Computed values

Within PET-OMAD-S+D3(BJ) (machine-learned potential), ZrO2 (zirconium oxide) (P4_2/nmc, No. 137) is found to have a G_VRH of 91.53 GPa, a polycrystalline Young's modulus (Hill) of 236.9 GPa, a C11 of 376.4 GPa, a C12 of 212.6 GPa, a C13 of 67.28 GPa and a C33 of 322.0 GPa. In experiments on it, the Young's modulus is 200 GPa (TZP ceramic). In experiments on ZrO2 (baddeleyite, P21/c), the shear modulus is 97 GPa.